Computed values

When ClV⁺ in strained 3C-SiC (1 back Sn atom, ε = (−2, −2, −2)%) is calculated with VASP (PBE), the longitudinal zero-field splitting is 1529 MHz, the transverse ZFS E is 53.1 MHz, the isotropic ¹³C HFCC at C1 is 52.0 MHz and the ¹³C dipolar hyperfine coupling b at C1 is 18.5 MHz.